Q: What does DFT (PBEsol) give for the band of the Si-O stretch of OH bonded to Si (mixed with the motion of the slab's own bonds; the higher in wavenumber of 2 such; one mode per cell) at the reacting site after the step O-HfCl3* + iPrOH → O-HfCl2(OiPr)* + HCl (earlier: HfCl4 binds at O-H and loses Cl as HCl) on α-cristobalite SiO2(101) with a single-silanol density of 4.9 nm⁻² (supercell cross-section 1.6 nm²) (remark: not checked against measurements; another conformer than in r2SCAN+rVV10; the product may have lower forms)?
A: The IR band intensity per simulation cell (electric field along the surface normal) is 1.1 km/mol.